{"compound": "Rb₄Li₄Te₃Se", "space_group": "I4mm", "method": "DFT-PBEsol", "shear modulus (Hill average) [GPa]": 11.83, "Young's modulus (Hill average) [GPa]": 29.60, "highest zone-centre vibration of the computed cell [cm⁻¹]": 336.6, "energy of mixing from RbLiTe and RbLiSe in the P4/nmm structure [meV/atom]": 7.692, "Poisson's ratio (Hill average)": 0.251, "longitudinal speed of sound in a polycrystal [km/s]": 3.046}
{"compound": "LaGa₆Al", "space_group": "P4/mmm", "method": "WC", "formation energy [eV/atom]": -0.32}